Calculated properties

* Cs2 F12 Pu3 Rb1 (space group R-3m): r²SCAN+U mean net atomic charge of Cs from Bader analysis 0.94 e, mean net atomic charge of Rb from Bader analysis 0.92 e, mean net atomic charge of Pu from Bader analysis 2.29 e, mean net atomic charge of F from Bader analysis -0.81 e
* InCrBr6 (space group C2): r²SCAN+U+rVV10 mean net atomic charge of In from Bader analysis 1.52 e, mean net atomic charge of Cr from Bader analysis 1.49 e, mean net atomic charge of Br from Bader analysis -0.50 e